ordered AlSe0.5S0.5, two-dimensional (2D) nanosheet, +1.5% in-plane biaxial strain; RPBE; ionisation energy: 5.87 eV
GaSe, sheet; PBE0@PBE; ionisation energy: 6.70 eV
ordered W0.5Mo0.5S0.5Te1.5, two-dimensional (2D) nanosheet; r2SCAN meta-GGA (remark: doubtful); ionisation energy: 4.83 eV
ScFeCl6, sheet; DFT (PBEsol); ionisation energy: 7.29 eV
MoTe2, two-dimensional (2D) nanosheet; DFT-LDA; ionisation energy: 5.15 eV
BiGeInTe4, two-dimensional (2D) nanosheet, +0.5% in-plane biaxial strain; DFT (PBE) (remark: doubtful); ionisation energy: 4.98 eV
Al6SSe5, two-dimensional (2D) nanosheet; HSEsol; ionisation energy: 6.53 eV
ZrMo2O8, sheet; LAK; ionisation energy: 9.21 eV
HfSSe, two-dimensional (2D) nanosheet, +1% in-plane biaxial strain; r2SCAN meta-GGA; ionisation energy: 6.22 eV
BiSbSe3, two-dimensional (2D) nanosheet; DFT-LDA; ionisation energy: 5.72 eV
SSeSn, two-dimensional (2D) nanosheet; DFT (PBE) (remark: doubtful); ionisation energy: 6.39 eV
SnO, sheet; MS2; ionisation energy: 5.79 eV
GeSSe, two-dimensional (2D) nanosheet, +2% in-plane biaxial strain; r2SCAN meta-GGA (remark: doubtful); ionisation energy: 6.60 eV
HfS3Se3W2, two-dimensional (2D) nanosheet, +1% in-plane biaxial strain; r2SCAN meta-GGA (remark: doubtful); ionisation energy: 5.87 eV
S2W, two-dimensional (2D) nanosheet, -1.5% in-plane biaxial strain; DFT-LDA; ionisation energy: 5.88 eV
ordered MoSe1.5S0.5, two-dimensional (2D) nanosheet; revPBE (remark: doubtful); ionisation energy: 5.52 eV